DFT results

Q: What does r²SCAN+rVV10 give for TiRhBi3 in Cmmm?
A: The ρ is 10.22 g cm⁻³, the energy relative to competing phases is 142 meV/atom, the cohesive energy is 3.90 eV per atom and the DOS(EF) is 0.47 per eV per atom.

Task: estimate the r²SCAN+U result for BaCoPtO4 in Pmc21.
Answer: ρ 8.41 g cm⁻³ and energy relative to competing phases 121 meV/atom

Task: estimate the r2SCAN result for NiZrWN4 in P-1.
Answer: ρ 7.64 g cm⁻³ and cohesive energy 6.06 eV per atom

Task: estimate the r2SCAN result for MgSi3 in Cmcm.
Answer: ρ 2.17 g cm⁻³, energy relative to competing phases 81 meV/atom, cohesive energy 3.92 eV per atom and DOS(EF) 0.05 per eV per atom

Q: What does r2SCAN give for ordered Co2Ge0.5Si0.5 in Pmn21?
A: The ρ is 8.54 g cm⁻³, the energy relative to competing phases is 53 meV/atom, the cohesive energy is 4.72 eV per atom and the DOS(EF) is 0.49 per eV per atom.

Q: What does r²SCAN+U+rVV10 give for NiSb3O6 in P-3?
A: The ρ is 5.18 g cm⁻³ and the energy relative to competing phases is 96 meV/atom.

Q: What does r2SCAN give for Al4CON2 in Pmn21?
A: The ρ is 3.16 g cm⁻³, the energy relative to competing phases is 47 meV/atom and the cohesive energy is 5.82 eV per atom.

Q: What does r²SCAN+U give for Na9Tl3NiCo7W6O32 in P1?
A: The ρ is 5.85 g cm⁻³ and the energy relative to competing phases is 48 meV/atom.